{"compound": "polar orthorhombic (Pca21) HfO2 with Ba on 3.12% of the cation sites and compensating vacancies on 1.56% of the O sites", "system": "(001) film at 0% biaxial strain, one quasi-random Hf31BaO63 cell, single domain, axis 1 the long one and 3 along the polarization as counted from fluorite", "method": "GGA-PBEsol", "remark": "not checked against measurements", "piezoelectric constant e33 [C/m2]": -1.35, "piezoelectric constant e31 [C/m2]": -1.55, "piezoelectric constant e32 [C/m2]": -1.56, "piezoelectric constant e15 [C/m2]": -0.25, "piezoelectric constant e24 [C/m2]": 0.59}
{"compound": "reaction MoCl5* + B* → MoCl4* + BCl* on the Mo(110) surface", "method": "harmonic transition-state theory on RPBE//rev-vdW-DF2", "remark": "a lower path, on which other bonds change too, may exist; only an estimate, as no saddle converged", "log10 k_fwd (s⁻¹ per site, unit coverages) at 200 °C": 5.6, "log10 k_fwd (s⁻¹ per site, unit coverages) at 300 °C": 6.9, "log10 k_fwd (s⁻¹ per site, unit coverages) at 400 °C": 7.9, "log10 of the reverse rate constant in s⁻¹ at 300 °C, per site at unit coverages": -1.9}
{"compound": "V3GeC", "space_group": "#63", "system": "DFT-r2SCAN optimised structure, a0 < c0 < b0", "method": "r2SCAN + Boltzmann transport with a constant mean free path", "remark": "this method missed its lab check; so anisotropic that a polycrystal's value can lie far from the mean", "1/(e·abs(mean RH)) at 295 K [×10²² cm⁻³]": 2.13, "Hall-effect mobility at 295 K per nm of carrier mean free path [cm² V⁻¹ s⁻¹]": 1.94}
{"compound": "amorphous sp² network of BN", "system": "reaction B-N + NH3 → B-NH2 + H-N of one molecule with one B-N bond, after reaction at a single typical 1.47 Å bond, target B originally 3-fold coordinated by N, leaving N 3-fold by B at 110° and 122° to the bond", "method": "r2SCAN+rVV10", "remark": "the glass is a bond-switching model; other bonds change too; the attacked bond doesn't fully break", "interatomic distance from the attacked B center to the leaving-group N [Å]": 1.65, "B···N separation of the attacked centre and the guest molecule's N [Å]": 1.66, "distance between the attacking molecule's nitrogen and the transferring hydrogen [Å]": 2.26, "distance between the leaving N and the transferred H [Å]": 1.03}